r²SCAN0 predicts that ClLi₄P (space group R-3m, no. 166) (ε_biax = +1% in the (0001) plane) has a calculated E_g (direct) of 2.401 eV.
optB88-vdW gives ordered Mg₀.₅Cd₀.₅Sn₀.₅Ge₀.₅O₃ (space group R3, no. 146) (ε_biax = -3% in the (0001) plane) a m_e* of 0.25 m₀.